{"compound": "ordered In0.25Ga0.75N", "space_group": "R3m", "system": "shear strain of +1.5% between the [1-100] and [11-20] directions", "method": "PBEsol", "softest optical mode frequency at q = 0 (negative if unstable) [cm^-1]": 73.66}
{"compound": "HfNiRhSn", "space_group": "F-43m", "method": "LDA", "remark": "without LO-TO splitting", "highest phonon wavenumber at q = 0 (without LO–TO splitting) [cm^-1]": 176}
{"compound": "GaAlB2N4", "space_group": "R3m", "method": "rev-vdW-DF2", "directional harmonic mean hole mass ⟨1/mh*⟩⁻¹ [mₑ]": 0.638}
{"compound": "InAl3P2Sb2", "space_group": "Cmm2", "method": "AM05", "formation energy from the elements [eV/atom]": -0.2}
{"compound": "MgTiZr2", "space_group": "P4/mmm", "method": "PBEsol", "volume [Å³/atom]": 21}
{"compound": "WO3", "space_group": "P21/c", "system": "+1.2% shear strain between [001] and [010]", "method": "HSE06", "remark": "without LO-TO splitting", "highest phonon wavenumber at q = 0 (without LO–TO splitting) [cm^-1]": 1111}
{"compound": "GaSbSr", "space_group": "P3m1", "method": "r2SCAN", "electron effective mass m* [mₑ]": 0.28}
{"compound": "ScNi2Si2", "space_group": "I4/mmm", "method": "OFR2", "average DOS within approximately ±0.4 eV of the Fermi level [states/eV per atom]": 0.653}
{"compound": "NO5V", "space_group": "P4/nmm", "method": "PBEsol+U+D3(BJ)-ATM", "stiffness matrix element C13 [GPa]": 24.88, "stiffness matrix element C33 [GPa]": 53.09, "stiffness matrix element C44 [GPa]": 19.71, "polycrystalline Poisson's ratio ν (Hill average)": 0.270}
{"compound": "ordered Mg0.25Cd1.75C", "space_group": "P-43m", "method": "r2SCAN", "theoretical bandgap [eV]": 0.0}
{"compound": "MgPd2Pt", "space_group": "P4/mmm", "method": "optB88-vdW", "average DOS within approximately ±0.2 eV of the Fermi level [states/eV per atom]": 0.937}
{"compound": "Hg3K3Rb3SeTe2", "space_group": "Imm2", "system": "under an applied pressure of 3 GPa", "method": "M08-HX", "theoretical direct gap Eg,dir [eV]": 4.591}